Simulation summary

Crystal & System & Method & Remark & Result \\
\hline
clean InP(111)A-(2×2) surface & reaction P2(g) → P2* (adsorption of a growth species), slab model with a 1.80 nm² lateral cell & r²SCAN+rVV10 & not checked against measurements & adsorption energy (negative if bound) -1.10 eV \\
one H2O molecule on free-standing monolayer h-BN with a 16-atom hole (four rings, fused as in pyrene) whose 10 rim atoms each carry one H & the relaxed defect's two sides differ, and one is called the upper & HSE06-D3(BJ) on r²SCAN+rVV10 geometries & r2SCAN+rVV10 missed its lab check on the few such cases measured & adsorption energy (in its physisorption well on the upper side, negative if bound) -0.320 eV \\